* the reactant complex of the gas-phase ligand exchange MoO2Cl2 + BH3 → MoH(O)2Cl + BH2Cl, singlet: PW6B95-D3(BJ)//ωB97X-D3(BJ) (remark: not checked against measurements) ΔH(298 K) relative to separated reactants -86.4 kJ/mol
* the aqueous cleavage of the Si-Si bond of SiH2(SiH3)-SiH3 (a cluster model of silicon) by OH⁻ with N(CH3)4⁺, 3 further explicit waters, etchant at 1 mol/L, its parts already together, associative path: ωB97M-V/C-PCM//B3LYP-D4 (remark: this method missed its lab check) Gibbs energy of activation at 25 °C taken as the largest increase from the reactants or any preceding minimum 40.2 kJ/mol, base-10 logarithm of the per-bond Eyring rate in s⁻¹ at 25 °C and a pre-associated etchant concentration of 1 mol L⁻¹ 5.8
* bare (100) face of TiN, reaction Mo(PhEt)2 → C16H19Mo* + H* (by C-H scission, on the surface's metal atoms; Mo(PhEt)2 = bis(ethylbenzene)molybdenum) at a full inhibitor layer of bis(dimethylamino)dimethylsilane (bound by SiMe2(NMe2)2 → SiC4H12N* + C2H6N*; 1.1 per nm²), less one molecule per cell,, 1.78 nm² surface unit cell: rev-vdW-DF2//r2SCAN+rVV10 (remark: not checked against measurements; from a constrained structure, not a true saddle) activation barrier from the adsorbed state 0.97 eV
* single interstitial Sb atom in a-Si$_2$N$_2$O, net charge -1, Fermi energy at midgap, cell average over ground-state sites: DD-PBE0 on r2SCAN geometries (remark: not checked against measurements; a learned potential made the glass; the guest binds to a flaw of the glass in some cells; the glass settled further in some cells) solution energy relative to an isolated Sb atom 0.74 eV
* amorphous In-Ga oxide (In:Ga = 1:1), O atom (bonded to 3 In and 1 Ga; 3.66 Å from the defect) at an O vacancy (charge +2; the missing O was bonded to 3 In; nearest metals In at 1.9 Å, In at 2.3 Å, In at 2.4 Å, In at 3.1 Å and Ga at 3.2 Å): r²SCAN (remark: such values missed their lab check; a learned potential made the glass) oxygen-17 quadrupolar coupling C_Q 3.31 MHz, quadrupolar asymmetry parameter η$_Q$ 0.37
* V_O defect in the interface region of a-HfO$_2$ on a-In$_2$O$_3$, 6.5 Å into the amorphous In2O3 from interface 1, total charge +2, reaction: H in the O vacancy + H on a nearby anion → the vacancy + H2: r²SCAN (remark: one path at one site in one model; the products have a lower arrangement; not checked against measurements) reverse barrier 0.45 eV
* NMe3 adsorbed on fluorinated α-Al2O3(0001), with 15.3 bridging F per nm², molecularly adsorbed at 0.73 per nm²: RPBE-D3//r2SCAN+rVV10 (remark: not checked against measurements) ΔE$_{ads}$ (negative means binding) -0.37 eV
* sp²-bonded amorphous BN, reaction B-N + H2 → B-H + H-N of one molecule with one B-N bond, one scissile bond of 1.51 Å chosen for a low-energy transition state and product, 3 N around the attacked B, 3 B around the leaving N at 105° and 135° to the scissile bond: rev-vdW-DF2 on r2SCAN+rVV10 geometries (remark: barely checked against measurements; the glass is a bond-switching model; probably about 0.2 eV too low, to judge by coupled cluster on molecules; the highest of 3 saddles) saddle-point energy (isolated molecule + pristine glass taken as zero) 1.12 eV, activation energy E$_a$ from the lowest-energy pre-reaction state at the bond 0.99 eV
* substitutional sulfur on the molybdenum sublattice of a suspended 2H-MoS$_2$ monolayer at 2% compressive biaxial strain: dielectric-dependent range-separated hybrid r2SCAN (remark: a charge is only barely stable) q at E$_F$ = E$_{VBM}$ + E$_g$/2 0.00 e, largest stable q (signed) 1 e, smallest stable q (signed) -2 e
* the gas-phase dissociation TiCl4(NMe3)⁺ (in loosely held pieces) → TiCl3(NMe3)⁺ + Cl: ωB97M-V//ωB97X-D3(BJ) (remark: not checked against measurements) energy of dissociation at 0 K 1.88 eV
* a-In–Ga–Zn–O with cation ratio In:Ga:Zn = 2:2:1, O atom (bonded to 3 In and 1 Zn at 1.99 to 2.17 Å), non-defective cell, melt-quench realization 6: LAK on r2SCAN geometries (remark: such values missed their lab check; a learned potential made the glass) oxygen-17 quadrupolar coupling C_Q 1.77 MHz
* monoclinic hafnia, N in an interstitial position, charge state 0, total spin 1/2, approximate point group C1: r2SCAN on HSE06 geometries net spin magnetization summed over all Hf sites -0.01 electrons, net spin magnetization summed over all N sites 0.70 electrons, net spin magnetization summed over all O sites 0.31 electrons
* gas-phase silylation TS for BCl$_3$ + SiHCl$_3$ → BCl$_2$SiCl$_3$ + HCl, singlet pathway: ωB97X-D3(BJ) length of the B-Cl bond being cleaved 2.10 Å, MBO(B–Cl) for the breaking bond 0.68, length of the H-Si bond being cleaved 1.91 Å, MBO(H–Si) for the breaking bond 0.23, length of the developing boron–silicon bond 2.14 Å, Mayer's bond order for the nascent boron-silicon bond 0.64
* Ge wet-etch step modeled by Ge-Ge cleavage of the GeH$_2$F-GeH$_3$ cluster with HF in water, 3 additional explicit H₂O, etchant at 1 mol L⁻¹, associative reaction path: ωB97M-V/SMD//B3LYP-D4 (remark: this method missed its lab check; ωB97M-V's barriers for Ge and SiGe are far above those from measured etch rates) gas-phase electronic component of the free-energy barrier at 25 °C 129.5 kJ/mol, implicit solvation contribution to the free energy barrier at 25 °C -21.9 kJ/mol, ΔZPVE term in ΔG‡ (25 °C) -11.7 kJ/mol, thermal enthalpy term ΔH‡_therm of the Gibbs energy of activation at 25 °C 5.5 kJ/mol, −TΔS‡ at 25 °C 36.7 kJ/mol
* reaction Ru(cod)* + O* → Ru* + cyclo[CH(O)CH2CH2CHCHCH2CH2CH]* on Ru(0001), cod: 1,5-cyclooctadiene: harmonic transition-state theory on r2SCAN+rVV10//rev-vdW-DF2 (remark: the same calculation in rev-vdW-DF2 missed its lab check on barriers; the saddle is only one stage's, and another may be higher; the barrier may be too low, as DFT didn't follow the whole path; DFT didn't follow the whole path) log10(k$_f$/s⁻¹) at 200 °C, per site at unit coverages -16.5, log10(k$_f$/s⁻¹) at 300 °C, per site at unit coverages -11.4, log10(k$_f$/s⁻¹) at 400 °C, per site at unit coverages -7.9, log₁₀(k_−1/s⁻¹), reverse step, per site with θ = 1 for each reacting adsorbate, T = 300 °C -3.1
* IGZO (InGaZnO$_4$) (P2/m), vacancy-W pair (V$_{\mathrm{In}}$–W$_{\mathrm{In}}$), Ga and Zn ordered in rows, charge +1, spin 1/2, on the In site with 6 O at a mean 2.19 Å and the In site with 6 O at a mean 2.19 Å, about C1 symmetry, nucleus: In with 6 O at 2.14 to 2.22 Å, 5.06 Å from the atom with the most spin: r2SCAN on HSE06 geometries atomic spin population (Voronoi partitioning) 0.000 electrons
* free-standing (100) slab of monoclinic (P21/c) ZrO$_2$ with 6 cation layers, both in-plane lattice parameters strained by -3%, bare faces: one-shot HSE06 on r2SCAN+rVV10 orbitals and geometries (remark: not checked against measurements; the k-mesh can miss a band edge) IP (average of both sides) 8.29 eV, depth of the conduction band minimum below the vacuum level, averaged over both faces 2.85 eV, calculated band gap (counting any surface states) 5.43 eV
* gas-phase dissociative ionization e⁻ + Mo(EtCp)H2 → MoH2 + EtCp⁺ + 2 e⁻: PBE0-D3(BJ)//ωB97X-D3(BJ) (remark: not checked against measurements; a ground state's spin is unsure) thermochemical threshold at 0 K 11.17 eV
* wurtzite GaN (P63mc), Si on Ga's site next to a vacancy of Ga, charge 0, spin 1, about C1 symmetry, nucleus: N with 3 Ga at 1.91 to 1.93 Å, 3.6 Å from the atom with the most spin: DD-PBE0 on HSE06 geometries (remark: the ground state is unsure) isotropic hyperfine parameter A$_{iso}$ of ¹⁴N 16.9 MHz, axial part b of the ¹⁴N hyperfine interaction (A∥ = a$_{iso}$ + 2b) 18.6 MHz, quadrupolar coupling constant C$_Q$ for nitrogen-14 3.90 MHz, atomic spin population (Voronoi partitioning) 0.814 electrons
* the reaction MoH2Cp2(g) + 2 NH3(g) → Mo(s) + 4 C2H4(g) + 2 HCN(g): CCSD(T) with measured sublimation enthalpies heat of reaction at 298 K (ΔH) 2.94 eV
* aluminum nitride (AlN) (P6$_3$mc), (0001) intrinsic stacking fault with ...ABABCACA... stacking, electron concentration 2×10²⁰ cm⁻³: HSE06 on r2SCAN geometries (remark: not checked against measurements) planar fault energy 166 mJ/m²
* reaction TiCpCl3* + Si* → TiCpCl2* + SiCl* on Si-terminated C54-TiSi2(111): optB88-vdW//rev-vdW-DF2 (remark: the same calculation in rev-vdW-DF2 missed its lab check; the surface itself rearranges; the barrier may be too low, as DFT didn't follow the whole path; DFT didn't follow the whole path; the saddle is mainly another motion than the bond's breaking) transition-state energy relative to the separately adsorbed reactants 0.64 eV
* a-In–Ga–Zn–O with cation ratio In:Ga:Zn = 1:1:4, O atom (bonded to 1 In and 3 Zn at 1.91 to 2.18 Å), non-defective cell, melt-quench realization 3: r2SCAN with semicore states (remark: such values missed their lab check; a learned potential made the glass) oxygen-17 quadrupolar coupling C_Q 2.04 MHz
* OH* adlayer on TiSi(210) (Si termination, b < c < a), 0.97 nm² surface supercell: r2SCAN+rVV10//rev-vdW-DF2 (remark: not checked against measurements; the surface itself rearranges) ΔE$_f$ per adsorbate at 16.4 nm^-2 vs. H$_2$O(g) and H$_2$(g), mean -0.96 eV
* hydrolytic Si-O cleavage of SiF$_3$-OB(OH)$_2$ (a cluster representing borosilicate glass) by liquid water, in neat water with 3 additional explicit waters, associative route: PBE0-D3(BJ)/SMD//B3LYP-D4 (remark: this method missed its lab check; the change with temperature is unreliable) log₁₀(k$_{TST}$/s⁻¹) per bond (pure H₂O, 80 °C) 7.0, log₁₀(k$_{TST}$/s⁻¹) per bond (pure H₂O, 160 °C) 6.8
* one Cr atom on free-standing pristine monolayer 1T-HfSe2, where it lands: r2SCAN+rVV10 atoms-in-molecules (AIM) charge on Cr 0.89 e, Hirshfeld spin moment of Cr 4.03 μB, net magnetic moment (spin) 4 μB, shortest Cr-Se distance 2.43 Å, shortest Cr-Hf distance 3.23 Å
* initially bare wurtzite ZnO(10-10), after adsorbing 1.5 HF per nm², 1.34 nm² cell: r2SCAN+rVV10 average Bader charge on added H atoms coordinated to 1 O 0.66 e, mean H-O bond length for added H bonded to 1 O 1.003 Å
* amorphous oxide of In and Ga in the atomic ratio 1:5, O atom (neighbours Ga at 1.90 Å (which has 5 O), In at 2.12 Å (5 O), In at 2.13 Å (6 O); 2.76 Å from the defect) at an O vacancy holding one H (charge +1; as H on metal; the missing O was bonded to 1 In and 2 Ga; nearest metals Ga at 1.8 Å, In at 2.2 Å, Ga at 2.3 Å, Ga at 3.4 Å and Ga at 3.7 Å): LAK ΔSCF on r2SCAN geometries (remark: not checked against measurements; a learned potential made the glass; without the cell's charged background, about 0.2 eV higher per unit of positive charge) core-electron binding energy shift ΔCEBE of O 1s from the O mean in the defect-free film -0.51 eV
* polar Pca2₁ phase of HfO$_2$ with 3.12 cat.% Al and 3.12 cat.% Nb, zero stress, single Hf$_{30}$AlNbO$_{64}$ SQS cell, homogeneous polarization switching with polar and spacer layers interchanged: r2SCAN+rVV10 (remark: not checked against measurements) transition-state energy for polarization switching, relative to the initial polar state 66.5 meV per formula unit, energy of the polarization-reversed state with respect to the starting state, for a fixed dopant arrangement -1.9 meV per formula unit, c-axis spontaneous polarization, half the polarization change on switching 51.9 μC/cm2
* gas-phase reaction Ir(MeCp)(chd) + H2O → Ir(OH)(chd) + MeCpH, chd: 1,3-cyclohexadiene: CCSD(T)//PBE0-D3(BJ) (remark: not checked against measurements) ΔH(298 K) of reaction 191.2 kJ/mol
* single interstitial Rh atom in a-SiO$_2$, lowest-energy site per supercell, averaged over supercells: r²SCAN (remark: not checked against measurements; a learned potential made the glass) (2+/+) CTL above the VBM 0.68 eV, (+/0) CTL above the VBM 3.35 eV, (0/-) CTL above the VBM 4.49 eV
* ISF on (111) in a chemically disordered fcc Al$_{0.917}$Ga$_{0.083}$ alloy, segregation-free: PBEsol on r2SCAN geometries (remark: the same calculation in r2SCAN missed its lab check) areal fault energy 116 mJ/m²